Simulation summary

Task: estimate the DFT (PBE) result for AlGaS3 [Cm, No. 8] (remark: doubtful: it includes the strain energy of another functional's geometry).
Answer: formation energy per atom -0.82 eV/atom

Task: estimate the MACE-MPA-0 (machine-learned potential) result for CoPd [R-3m, No. 166].
Answer: atomic volume 13.5 A^3/atom

Q: What does HSE06@PBE give for the (11-20) face of AlB2N3 [P3m1, No. 156] (t_film = 8.2 Å)?
A: The theoretical band gap Eg is 3.65 eV.

Task: estimate the PET-OMat-S (machine-learned potential) result for N substituting for C (site 2 of 5) in SiC [P3m1] (1 in 20).
Answer: substitutional energy -1.12 eV

Q: What does MACE-MPA-0 (machine-learned potential) give for HfIrO8Ru2 [P2/m, No. 10]?
A: The GH is 74.66 GPa, the Young's modulus (Voigt–Reuss–Hill average) is 201.1 GPa and the Poisson's ratio from the Hill-averaged bulk and shear moduli is 0.347.

Q: What does PET-MAD-S 1.6+D3(BJ) (machine-learned potential) give for Al3AsP2 [Cm, No. 8]?
A: The aggregate shear-wave velocity VS is 3.995 km s⁻¹ and the Debye temperature ΘD from the average sound velocity is 478.8 K.

Q: What does DFT (PBEsol) give for the (001) face of pyrite-type IrO2 (t_film = 7.3 Å)?
A: The workfunction is 5.54 eV.

Q: What does r2SCAN+rVV10 give for the (100) surface of LiFeAs [P4/nmm] (3.7 Å film) (remark: doubtful: it includes the strain energy of another functional's geometry)?
A: The surface energy σ is 1.57 J m⁻².

Q: What does r2SCAN meta-GGA give for the (100) face of LaSi [Cmcm, No. 63] (t_film = 9.2 Å) (remark: doubtful: it includes the strain energy of another functional's geometry)?
A: The surface energy σ is 1.32 J m⁻².

Task: estimate the DFT-LDA result for AlILiP [R3m, No. 160].
Answer: atomic volume 24.7 A^3/atom

Q: What does r2SCAN meta-GGA give for Al4As3P4SbTl4 [P3m1, No. 156]?
A: The atomic volume is 25.7 A^3/atom.

Task: estimate the HSE06@PBE result for the (001) face of O4SeZn [P2/c, No. 13] (t_film = 7.2 Å) (remark: doubtful: the cells may differ in a second way, such as a distortion that only some of them made, so their differences needn't come from the stated change).
Answer: conduction band minimum below the vacuum level 5.54 eV